Cu (111), bare, reaction Ru(dmpd)2 → Ru(dmpd)* + dmpd* (Ru(dmpd)2 = bis(2,4-dimethylpentadienyl)ruthenium) at a full inhibitor layer of aniline (bound by aniline → C6H6N* + ½ H2; 5.4 per nm²), less one molecule per cell,, 1.48 nm² surface unit cell, gas-phase pressure of 10 Pa by transition-state theory on optB88-vdW//r2SCAN+rVV10 (remark: not checked against measurements; a surface atom is drawn up, over an unknown barrier; from a constrained structure, not a true saddle; the final products' energy is unknown; the inhibitors move aside, over an unknown barrier; with estimated vibrations) => log10 of the net rate per site in s⁻¹ at 150 °C, ignoring competing reactions -29.6, log10 of the net rate per site in s⁻¹ at 250 °C, ignoring competing reactions -24.1, log10 of the net rate per site in s⁻¹ at 350 °C, ignoring competing reactions -20.3
W (110), bare, reaction Mo(CO)6 → Mo(CO)5* + CO* at a full inhibitor layer of aniline (bound by aniline → C6H6N* + ½ H2; 2.7 per nm²), 1.48 nm² surface unit cell, gas-phase pressure of 10 Pa by transition-state theory on rev-vdW-DF2//r2SCAN+rVV10 (remark: not checked against measurements; from a constrained structure, not a true saddle; the top may be a constrained point on the way into the layer; with estimated vibrations) => log10 of the net rate per site in s⁻¹ at 150 °C, ignoring competing reactions -3.5, log10 of the net rate per site in s⁻¹ at 250 °C, ignoring competing reactions -3.3, log10 of the net rate per site in s⁻¹ at 350 °C, ignoring competing reactions -3.2
amorphous SiO2 with 4.1 OH/nm², reaction O-H* + Ru(EtCp)2 → O-Ru(EtCp)* + EtCpH (Ru(EtCp)2 = bis(ethylcyclopentadienyl)ruthenium) at a full inhibitor layer of trimethoxy(phenyl)silane (bound by SiPh(OMe)3 + H* → SiC8H11O2* + CH4O; 2.1 per nm²), less one molecule per cell,, 1.45 nm² surface unit cell, gas-phase pressure of 10 Pa by transition-state theory on rev-vdW-DF2//r2SCAN+rVV10 (remark: not checked against measurements; one patch of a glass that a learned potential made; the product can fall back, so it assumes a further step that takes 1 s; the reference layer relaxed to a lower form; the slab has a lower form; with estimated vibrations) => log10 of the net rate per site in s⁻¹ at 250 °C, ignoring competing reactions -15.6, log10 of the net rate per site in s⁻¹ at 350 °C, ignoring competing reactions -12.4
NH2/NH-terminated amorphous Si3N4 (4.3 NH2/nm², 4.3 NH/nm²), reaction Mo(CO)6 → MoC6O6(NH2)* (in which the surface's Si-N bond parts, with what it took from the surface in brackets) at a full inhibitor layer of octylphosphonic acid (bound by OctPO3H2 + NH2* → PC8H18O3* + NH3; 4.3 per nm²), 1.16 nm² surface unit cell, gas-phase pressure of 10 Pa by transition-state theory on r2SCAN+rVV10 (remark: not checked against measurements; from a constrained structure, not a true saddle; its edge-sharing tetrahedra may be unusually reactive; one patch of a glass that a learned potential made; other bonds change too; the final products' energy is unknown; the slab has a lower form; with estimated vibrations) => log10 of the net rate per site in s⁻¹ at 150 °C, ignoring competing reactions -90.7, log10 of the net rate per site in s⁻¹ at 250 °C, ignoring competing reactions -73.4, log10 of the net rate per site in s⁻¹ at 350 °C, ignoring competing reactions -61.7